Simulation summary

At the HSE06+D3 level, BrHIY (P63mc) shows a theoretical minimum vertical band gap of 4.289 eV.